Relaxed structures from a DFT study of a recoiling Sb atom in Sb2Te3; tetradymite structure, bonded to 6 Te, 140-atom cell at 0 K, at r2SCAN+rVV10's lattice, 49° from pointing at a bonded neighbour, on a line that passes 2.3 Å from the Sb atom 4.0 Å ahead

They can include metastable forms, forms that only their symmetry keeps from distorting, and reference structures, such as a clean host or a free molecule. Many lattices were held, and may come from another functional. Learned potentials proposed many of the starting structures, and made any amorphous part.

A supercell after a recoil (56 Sb and 84 Te atoms), relaxed in r2SCAN:
140
Lattice="-10.7144 -8.6604 -10.3616 -6.4286 13.6091 -10.3616 8.5715 -12.3719 -10.3616" pbc="T T T"
Te -6.418 -6.189 -27.471
Te -10.736 -3.762 -24.648
Te -6.364 -3.773 -24.567
Te -12.97 0.046 -24.613
Te -4.346 -14.867 -24.482
Te -6.466 -11.151 -24.481
Te -8.574 -7.439 -24.514
Te -4.288 -7.423 -24.494
Te -2.11 -3.688 -24.455
Sb -10.72 -1.215 -23.348
Sb -6.204 -1.361 -22.999
Sb -8.541 -5.027 -22.856
Sb -4.327 -12.389 -22.806
Sb -2.155 -8.661 -22.818
Sb -6.434 -8.638 -22.747
Sb -4.217 -4.984 -22.74
Sb -2.064 -1.264 -22.721
Sb -8.607 -0.002 -21.313
Te -10.712 -6.152 -20.86
Te -6.437 -6.17 -20.863
Te -4.34 -2.444 -20.872
Te -2.159 -13.602 -20.801
Te -4.297 -9.876 -20.822
Te -2.145 -6.173 -20.815
Te 0.002 -2.472 -20.791
Te -12.784 -2.434 -20.796
Te -14.978 1.24 -20.807
Te -2.162 1.244 -20.791
Te -8.556 -2.714 -20.593
Te -6.263 1.354 -20.574
Te -10.905 1.374 -20.525
Sb -4.32 -14.841 -18.857
Sb -0.018 -14.82 -18.868
Sb -6.453 -11.114 -18.858
Sb -2.175 -11.14 -18.877
Sb -8.581 -7.374 -18.859
Sb -2.148 -18.556 -18.813
Sb 0.014 -7.468 -18.83
Sb -4.282 -7.407 -18.802
Sb 2.193 -3.757 -18.787
Sb -0.002 -0.028 -18.788
Sb -14.979 3.689 -18.795
Sb -2.182 3.706 -18.824
Sb -2.121 -3.737 -18.725
Sb -10.747 -3.633 -18.622
Sb -6.404 -3.625 -18.608
Sb -12.798 -0.087 -18.622
Sb -4.346 -0.05 -18.612
Sb -10.643 3.731 -18.574
Sb -6.541 3.724 -18.578
Te -4.344 -12.321 -17.163
Te 0.01 -12.347 -17.168
Te -2.144 -8.66 -17.15
Te 2.138 -8.662 -17.17
Te -6.454 -8.629 -17.153
Te -2.134 -16.068 -17.142
Te 0.016 -4.962 -17.122
Te 2.166 -1.261 -17.119
Te -10.688 -1.24 -17.074
Te -6.462 -1.225 -17.077
Te 0 2.463 -17.125
Te -4.195 -5.006 -17.023
Te -8.556 -4.936 -17.024
Te -2.062 -1.281 -17.026
Te -8.596 2.446 -17.046
Te -12.867 2.455 -17.007
Te -4.314 2.456 -17.008
Te -10.721 6.319 -17.03
Te -6.449 6.295 -17.034
Te -2.153 -13.569 -14.632
Te 2.233 -13.605 -14.175
Te -4.35 -9.804 -14.218
Te 0.043 -9.818 -14.212
Te -6.462 1.225 -14.152
Te -8.598 4.989 -14.156
Te -8.584 -9.874 -14.102
Te 4.287 -9.896 -14.085
Te -10.738 -6.2 -14.097
Te -6.416 -6.192 -14.086
Te -2.14 -6.19 -14.063
Te 2.093 -6.203 -14.061
Te -8.595 -2.473 -14.149
Te -4.284 -2.48 -14.147
Te -0.012 -2.473 -14.121
Te -10.736 1.226 -14.134
Te -2.151 1.261 -14.125
Te -4.316 4.973 -14.125
Te -6.412 8.682 -14.087
Sb -2.146 -11.094 -12.897
Sb -10.739 -3.744 -12.468
Sb -4.28 -0.004 -12.451
Sb -6.449 3.708 -12.492
Sb 6.423 -11.188 -12.362
Sb -6.489 -11.074 -12.442
Sb 2.207 -11.111 -12.427
Sb 4.254 -7.42 -12.354
Sb -6.429 -3.717 -12.442
Sb -2.16 -3.691 -12.435
Sb 2.109 -3.697 -12.442
Sb -8.591 -0.023 -12.433
Sb -0.014 0.037 -12.381
Sb -2.164 3.728 -12.397
Sb -8.555 7.406 -12.424
Sb -4.291 7.41 -12.356
Sb -8.545 -7.422 -12.349
Sb -4.271 -7.395 -12.317
Sb -0.037 -7.399 -12.309
Sb -6.409 11.107 -12.345
Te -6.428 -1.228 -10.464
Te -2.148 -1.214 -10.46
Te 2.119 -1.191 -10.459
Te -4.28 2.496 -10.504
Te -6.411 6.18 -10.453
Te -6.433 -8.667 -10.445
Te -2.168 -8.748 -10.415
Te 2.121 -8.69 -10.411
Te 6.411 -8.664 -10.392
Te -0.018 -4.953 -10.426
Te -8.579 -4.938 -10.446
Te -4.291 -4.942 -10.441
Te 4.259 -4.941 -10.432
Te -8.581 2.478 -10.45
Sb -2.157 -6.208 -8.469
Sb -4.288 -2.433 -8.455
Sb -6.448 1.258 -8.512
Sb -2.153 1.272 -8.487
Sb -4.221 4.972 -8.521
Sb -6.425 -6.159 -8.422
Sb 2.103 -6.188 -8.444
Sb -0.024 -2.441 -8.448
Te 4.272 -7.416 -6.77
Te -6.425 -3.67 -6.775
Te -2.136 -3.675 -6.775
Te 2.126 -3.682 -6.781
Te -4.282 0.026 -6.792
Te 0.006 0.04 -6.79
Te -2.231 3.665 -6.712
Te -4.364 7.335 -6.689
Te -2.119 -1.228 -3.729
Te 0.006 -0.003 -0.044

A supercell after a recoil (56 Sb and 84 Te atoms), relaxed in r2SCAN:
140
Lattice="-10.7144 -8.6604 -10.3616 -6.4286 13.6091 -10.3616 8.5715 -12.3719 -10.3616" pbc="T T T"
Te -6.415 -6.197 -27.479
Te -10.734 -3.771 -24.651
Te -6.369 -3.77 -24.559
Te -12.956 0.033 -24.616
Te -4.347 -14.872 -24.48
Te -6.467 -11.155 -24.476
Te -8.575 -7.444 -24.511
Te -4.287 -7.424 -24.492
Te -2.108 -3.687 -24.464
Sb -10.715 -1.226 -23.349
Sb -6.191 -1.367 -22.985
Sb -8.552 -5.033 -22.855
Sb -4.322 -12.39 -22.806
Sb -2.155 -8.665 -22.817
Sb -6.436 -8.635 -22.742
Sb -4.21 -4.982 -22.74
Sb -2.06 -1.258 -22.727
Sb -8.61 0.009 -21.323
Te -6.436 -6.166 -20.865
Te -4.333 -2.442 -20.875
Te -2.155 -13.607 -20.799
Te -4.295 -9.88 -20.823
Te -2.142 -6.173 -20.823
Te 0 -2.477 -20.791
Te -12.783 -2.437 -20.786
Te -14.978 1.236 -20.808
Te -2.164 1.246 -20.794
Te -8.557 -2.704 -20.599
Te -6.266 1.357 -20.571
Te -10.91 1.372 -20.523
Sb -0.009 -14.833 -18.872
Sb -2.177 -11.154 -18.886
Sb -6.453 -11.116 -18.858
Sb -8.575 -7.371 -18.864
Sb -2.148 -18.572 -18.825
Sb -4.317 -14.845 -18.848
Sb 0.009 -7.47 -18.815
Sb -4.285 -7.404 -18.807
Sb 2.191 -3.753 -18.785
Sb -0.008 -0.033 -18.799
Sb -14.974 3.683 -18.794
Sb -2.176 3.703 -18.818
Sb -2.115 -3.733 -18.743
Sb -10.743 -3.623 -18.63
Sb -6.404 -3.628 -18.603
Sb -12.798 -0.086 -18.621
Sb -4.352 -0.049 -18.606
Sb -10.645 3.72 -18.557
Sb -6.545 3.72 -18.574
Te -2.13 -16.079 -17.152
Te 0.01 -12.359 -17.163
Te -4.346 -12.317 -17.165
Te -2.146 -8.659 -17.151
Te 2.137 -8.662 -17.164
Te -6.454 -8.625 -17.156
Te 0.013 -4.961 -17.12
Te 2.164 -1.266 -17.12
Te -10.679 -1.234 -17.079
Te -6.467 -1.227 -17.069
Te 0.004 2.457 -17.123
Te -4.195 -5.004 -17.03
Te -8.548 -4.934 -17.022
Te -2.064 -1.289 -17.034
Te -12.868 2.449 -16.997
Te -8.593 2.436 -17.039
Te -4.31 2.451 -17.003
Te -10.722 6.309 -17.027
Te -6.449 6.293 -17.032
Te -2.155 -13.583 -14.651
Te 2.234 -13.611 -14.174
Te -4.355 -9.809 -14.23
Te 0.044 -9.812 -14.226
Te -6.458 1.223 -14.151
Te -8.599 4.979 -14.168
Te -8.578 -9.883 -14.098
Te 4.291 -9.892 -14.08
Te -10.731 -6.201 -14.102
Te -6.411 -6.199 -14.079
Te -2.137 -6.183 -14.057
Te -8.59 -2.476 -14.149
Te -4.282 -2.48 -14.147
Te -0.009 -2.469 -14.122
Te -10.734 1.223 -14.129
Te -2.151 1.262 -14.122
Te -4.323 4.97 -14.123
Te -6.407 8.682 -14.09
Te 2.086 -6.206 -14.046
Sb -2.149 -11.124 -12.958
Sb -10.735 -3.747 -12.478
Sb -4.281 -0.007 -12.451
Sb -6.453 3.705 -12.487
Sb 6.425 -11.182 -12.361
Sb -6.471 -11.097 -12.447
Sb 2.204 -11.105 -12.431
Sb -6.432 -3.716 -12.435
Sb -2.157 -3.678 -12.438
Sb 2.11 -3.694 -12.437
Sb -8.575 -0.024 -12.422
Sb -0.015 0.035 -12.376
Sb -2.179 3.72 -12.397
Sb -8.553 7.397 -12.446
Sb -8.537 -7.437 -12.346
Sb -4.264 -7.383 -12.308
Sb -0.043 -7.387 -12.281
Sb 4.25 -7.421 -12.344
Sb -4.3 7.407 -12.343
Sb -6.404 11.107 -12.349
Te -6.42 -1.234 -10.463
Te -2.147 -1.212 -10.456
Te 2.118 -1.188 -10.456
Te -4.282 2.495 -10.507
Te -0.001 2.509 -10.497
Te -6.409 6.184 -10.466
Te -6.428 -8.683 -10.445
Te -2.167 -8.737 -10.373
Te 2.12 -8.697 -10.408
Te 6.413 -8.664 -10.389
Te -0.02 -4.952 -10.421
Te -8.575 -4.942 -10.447
Te -4.287 -4.944 -10.445
Te 4.262 -4.943 -10.426
Te -8.579 2.473 -10.449
Sb -2.156 -6.228 -8.473
Sb -6.457 1.253 -8.49
Sb -2.152 1.283 -8.486
Sb -4.22 4.98 -8.535
Sb -6.418 -6.178 -8.436
Sb 2.105 -6.184 -8.444
Sb -4.271 -2.437 -8.421
Sb -0.028 -2.424 -8.432
Te 4.271 -7.419 -6.763
Te -6.425 -3.684 -6.776
Te -2.128 -3.663 -6.755
Te 2.128 -3.68 -6.777
Te -4.282 0.029 -6.777
Te 0.01 0.053 -6.785
Te -2.234 3.673 -6.722
Te -4.366 7.332 -6.692
Te -2.114 -1.221 -3.73
Te 0.007 -0.013 -0.039
